{"formula": "SnAg2BaSe4", "sg": "I-4", "xc": "BLYP", "remark": "doubtful: it includes the strain energy of another functional's geometry", "energy relative to the I-42m ordering [meV per atom]": 130.5}
{"formula": "Ta2PtTe5Se", "sg": "Cm", "xc": "OFR2", "remark": "doubtful: it includes the strain energy of another functional's geometry", "enthalpy of formation [eV per atom]": -0.42}
{"formula": "Al2Ba3GeSi", "sg": "C2/c", "xc": "AM05", "remark": "doubtful: it includes the strain energy of another functional's geometry", "energy relative to the Imm2 ordering [meV per atom]": -0.118}
{"formula": "FeCo2B", "sg": "Pnma", "case": "+1.2% biaxial strain in the (010) plane", "xc": "PET-OMat-S (machine-learned potential)", "mean atomic volume [Å^3/atom]": 9.7}
{"formula": "BiAlMg2O6", "sg": "R3", "case": "(0001) plane strained biaxially by +0.8%", "xc": "MACE-MPA-0 (machine-learned potential)", "strain-induced change in total energy [meV per atom]": 1.455, "direction-averaged in-plane stress σ_ip (positive for tension) [GPa]": 2.607}
{"formula": "Cd2NaCsSb2", "sg": "P-3m1", "xc": "DFT-HSE06", "calculated direct band gap [eV]": 0.470}
{"formula": "Zn6AgCuMg", "sg": "Cm", "case": "(010) plane strained biaxially by -0.75%", "xc": "DFT-r2SCAN", "unit cell dimension a [Å]": 8.608, "b [Å]": 3.952, "c [Å]": 8.109, "theoretical density [g/cc]": 7.492, "mean nearest-neighbour (NN) spacing [Å]": 2.638, "shortest Mg nearest-neighbour distance [Å]": 2.701}
{"formula": "B2 CsBr", "case": "(110) plane strained biaxially by -1.6%", "xc": "DFT (LDA)", "directional harmonic mean hole mass ⟨1/m_h*⟩⁻¹ [m_e]": 0.861, "strain-induced change in total energy [meV per atom]": 2.554, "direction-averaged in-plane stress σ_ip (positive for tension) [GPa]": -0.756}